[r²SCAN+rVV10] BeAl2O4(101)/hexagonal GaN(11-20) stack: work of separation = 1.50 J/m², shortest distance across = 1.63 Å, interface dipole = -0.799 eV
[r²SCAN+rVV10] PdCoO2(0001)/BaAg5(11-21) stack, lattice match 3: work of separation = 3.04 J/m², shortest distance across = 2.66 Å, contact potential = 1.23 eV
[r²SCAN+rVV10] F-43m AlAs(110) on F-43m BeTe(110): work of separation = 1.52 J/m², shortest distance across = 2.22 Å, interface dipole = 0.0473 eV
[r²SCAN+rVV10] P63mc ZnO(0001)A on P-3m1 Tm2O2S(0001): work of separation = 1.98 J/m², shortest distance across = 1.98 Å, interface dipole = 1.00 eV
[r²SCAN+rVV10] LiCl(100)/KInTe2(110) stack: work of separation = 0.189 J/m², shortest distance across = 3.02 Å, interface dipole = 0.250 eV
[r²SCAN+rVV10] TiO2(101) [I4_1/amd]/BaTe(100) stack: work of separation = 0.825 J/m², shortest distance across = 2.56 Å, interface dipole = 0.895 eV
[r²SCAN+rVV10] Au(111)/SnSe(100) [Pnma] stack (remark: this method failed a lab check: work of separation): work of separation = 0.913 J/m²
[r²SCAN+rVV10] Fm-3m MgS(100) on I4/mmm SrO2(001): work of separation = 0.946 J/m², shortest distance across = 2.24 Å, interface dipole = 1.26 eV
[r²SCAN+rVV10] R-3m Sb(0001) on Fm-3m NaCl(100) (remark: this method failed a lab check: work of separation): work of separation = 0.223 J/m²
[r²SCAN+rVV10] MgBr2(0001)/InI(111) stack: work of separation = 0.197 J/m², shortest distance across = 3.57 Å, interface dipole = -0.170 eV
[r²SCAN+rVV10] PbCl2(001)/orthorhombic CsPbBr3(010) stack: work of separation = 0.337 J/m², shortest distance across = 2.99 Å, interface dipole = -0.156 eV
[r²SCAN+rVV10] F-43m GaAs(110) on P4mm BaTiO3(110): work of separation = 1.17 J/m², shortest distance across = 1.95 Å, interface dipole = 1.60 eV